We ran DFT (r2SCAN) on alpha-V2Zn2O7 (C2/c) and found that its magnetization M is 0.0 μB per atom.